DFT results

r2SCAN run on FeAl3 (space group P42/mnm, No. 136) finished: bulk modulus = 121 GPa
r²SCAN, against HSE06's band edges run on ZnGa2GeN4 (space group Pmn21, No. 31), substitutional aluminum impurity at the germanium site finished: energy of the defect's acceptor level (E_VBM = 0) = 0.28 eV, ionisation energy of the defect's deepest level with respect to the closer band edge = 0.28 eV
r²SCAN+U run on KMn2FeO6 (space group C2/m, No. 12) finished: volume per atom = 14.0 Å³/atom
r2SCAN run on Ti3V5Co8Cu3Si8(100) slab (space group Pmm2, No. 25), treated as non-magnetic (remark: may be polar) finished: surface formation energy = 2.41 J m-2
r2SCAN run on AgPd7O12(001) slab (space group P2/m, No. 10) finished: surface formation energy = 1.20 J m-2
r2SCAN run on Ta3Au4N2 (space group P63/mmc, No. 194) finished: enthalpy of formation = -0.60 eV atom⁻¹
r2SCAN run on Ba4Zr4O11 (space group P4/mmm, No. 123) finished: volume per atom = 15.7 Å³/atom
r2SCAN run on Nb2Mo3O14 (space group Pmn21, No. 31) finished: computed bandgap energy = 2.01 eV